LAK on r2SCAN geometries gives the metal atom (of those within 4 Å) whose 1s level changes most at an O vacancy (charge +2) in amorphous Ga-Zn-O with Ga:Zn = 1:1 (remark: such values missed their lab check; a learned potential made the glass; most sites include a lasting rearrangement of the glass) a size of the quadrupole coupling C_Q of ⁶⁷Zn (mean over 27 sites where that is Zn) of 33.2 MHz, a size of the quadrupole coupling C_Q of ⁶⁷Zn (lowest of 27 sites where that is Zn) of 9.5 MHz, a size of the quadrupole coupling C_Q of ⁶⁷Zn (highest of 27 sites where that is Zn) of 56.4 MHz, a scatter (1σ) of the size of the quadrupole coupling C_Q of ⁶⁷Zn (over 27 sites where that is Zn) of 14.3 MHz, a size of the quadrupole coupling C_Q of ⁶⁷Zn (mean over the 7 sites where it's bonded to 3 O) of 52.5 MHz and a size of the quadrupole coupling C_Q of ⁶⁷Zn (mean over the 20 sites where it's bonded to 4 O) of 26.5 MHz.